Computed values

We ran ωB97M-V//ωB97X-D3(BJ) on F-atom loss on electron ionization of gaseous SiOF(OH) (products: SiO(OH)⁺ + F + 2 e⁻) (remark: not checked against measurements) and found that its thermochemical threshold at 0 K is 15.40 eV.

We ran ωB97M-V//ωB97X-D3(BJ) on the gas-phase dissociative ionization e⁻ + BH3(thf) → BH2(thf)⁺ + H + 2 e⁻ (thf: tetrahydrofuran) (remark: not checked against measurements) and found that its thermochemical threshold at 0 K is 8.94 eV.

We ran PBE0-D3(BJ)//ωB97X-D3(BJ) on As–N bond scission on electron attachment to gas-phase AsN giving As⁻ and neutral N (parent molecule: arsenic mononitride) (remark: not checked against measurements) and found that its thermochemical threshold at 0 K is 3.74 eV.

When the gas-phase ion-pair formation e⁻ + RuHF → RuF⁺ + H⁻ + e⁻ is calculated with CCSD(T)//ωB97X-D3(BJ) (remark: not checked against measurements; a ground state's spin is unsure), the thermochemical threshold at 0 K is 10.28 eV.